Computed values

1. bare Mo(110) slab, surface Mo atom (bonded to 10 Mo, and to Cl and W of the adsorbate; level with the adsorbate-free surface's top heavy atom; one of 2 alike) beside intact adsorbed WCl5, adsorption density 0.89 nm⁻²: r²SCAN+rVV10 (remark: at best metastable, as a reacted form is lower) shortest bond length Mo-Mo 2.65 Å, longest bond length Mo-Mo 3.19 Å, bond length Mo-Cl (to the adsorbate) 2.52 Å, bond length Mo-W (to the adsorbate) 2.59 Å